Simulation summary

tetragonal Ti2V2Mn in I4/mmm
functional: GGA-PBEsol
density of states N(E) averaged over approximately E_F ± 0.2 eV: 1.324 states/eV per atom
isotropic shear modulus μ (Hill approximation): 34.17 GPa
isotropic Young's modulus in the Voigt–Reuss–Hill (VRH) scheme: 95.94 GPa
elastic stiffness constant C11: 283.7 GPa
elastic stiffness constant C12: 100.4 GPa
elastic stiffness constant C13: 115.2 GPa

monoclinic Co2Pt4Ni3 in C2/m, (1 0 0)-oriented surface, thickness t = 12.2 Å
functional: GGA-PBEsol
density of states N(E) averaged over approximately E_F ± 0.2 eV: 1.322 states/eV per atom
DOS spin polarization near E_F: -64.20 %
largest atomic spin magnetic moment: 2.061 μB

orthorhombic La3Pt2NiZnSn2 in Amm2, (0 1 0)-oriented surface, thickness t = 6.5 Å
functional: HSE
density of states N(E) averaged over approximately E_F ± 0.2 eV: 0.448 states/eV per atom

tetragonal TaNiAl2 in P4/mmm, (1 1 0)-oriented surface, thickness t = 8.0 Å
functional: DFT-LDA
density of states N(E) averaged over approximately E_F ± 0.2 eV: 0.515 states/eV per atom

monoclinic Ta2MoGe2Si4 in C2, (0 0 1)-oriented surface, thickness t = 13.2 Å
functional: HSE
density of states N(E) averaged over approximately E_F ± 0.2 eV: 0.461 states/eV per atom

BaRh2Ge2 in I4/mmm, (101) surface, 11.8 Å film
functional: r2SCAN+SOC
density of states N(E) averaged over approximately E_F ± 0.2 eV: 0.563 states/eV per atom

rhombohedral Zr2TiVC4 in R3m, (11-20)-oriented surface, thickness t = 7.9 Å
functional: vdW-DF2
density of states N(E) averaged over approximately E_F ± 0.2 eV: 0.367 states/eV per atom

hexagonal pentacopper silicide in P-62m, (10-10)-oriented surface, thickness t = 7.6 Å
functional: GGA-PBEsol
remark: doubtful
density of states N(E) averaged over approximately E_F ± 0.2 eV: 0.385 states/eV per atom

tetragonal Ti3Pd4 in I4/mmm, (0 0 1)-oriented surface, thickness t = 10.2 Å
functional: rev-vdW-DF2
density of states N(E) averaged over approximately E_F ± 0.2 eV: 1.204 states/eV per atom

LaIrIn4 in Pmma, (001) surface, 7.4 Å film
functional: GGA-PBEsol
density of states N(E) averaged over approximately E_F ± 0.2 eV: 0.673 states/eV per atom

YZn2Ga, (10-10) slab, ~7 Å thick, indexed on the ordered crystal's axes, outermost Y replaced by Dy
functional: r²SCAN
density of states N(E) averaged over approximately E_F ± 0.2 eV: 0.712 states/eV per atom
DOS spin polarization near E_F: -41.51 %
largest atomic spin magnetic moment: 4.634 μB

VMo in Pmmn
functional: r2SCAN+SOC
density of states N(E) averaged over approximately E_F ± 0.2 eV: 0.802 states/eV per atom

trigonal Mg2Pd3Sn in P-3m1
functional: HSE
density of states N(E) averaged over approximately E_F ± 0.2 eV: 0.284 states/eV per atom

Pd4NiIn5 in P4/mmm, (110) surface, 9.1 Å film
functional: r²SCAN
density of states N(E) averaged over approximately E_F ± 0.2 eV: 0.384 states/eV per atom

tetragonal Ti4Rh5Al in P4/mmm, (1 1 0)-oriented surface, thickness t = 8.2 Å
functional: r2SCAN+SOC
density of states N(E) averaged over approximately E_F ± 0.2 eV: 0.827 states/eV per atom

Ca3Pd2Au in Cmmm, (010) surface, 14.8 Å film
functional: r²SCAN
remark: doubtful
density of states N(E) averaged over approximately E_F ± 0.2 eV: 0.348 states/eV per atom